DFT results

1. Al(N(CH3)2)2(acac) adsorbed on Al/Ru-terminated RuAl(110), acac: acetylacetonate: rev-vdW-DF2 d(Al_ads–Ru_surf), shortest 2.52 angstrom, shortest bond from adsorbate Al to surface Al 2.70 angstrom, d(C_ads–Ru_surf), shortest 2.19 angstrom, d(O_ads–Al_surf), shortest 1.92 angstrom, d(O_ads–Ru_surf), shortest 2.21 angstrom, d(N_ads–Ru_surf), shortest 2.30 angstrom